Ca2Fe2N3 (C2/m); r²SCAN; maximum local magnetic moment: 2.83 μ_B; magnetic polarization J: 0.00 T; energy of the lowest non-ferromagnetic order relative to the ferromagnetic state: -520 meV per magnetic atom
tetragonal Hf2IrN2 (No. 139); r²SCAN (remark: the magnetic order is undecided); maximum local magnetic moment: 0.06 μ_B; magnetic polarization J: 0.02 T; modulus of the electron spin polarization P(E_F): 11 %; energy of the lowest non-ferromagnetic order relative to the ferromagnetic state: 0.0 meV per magnetic atom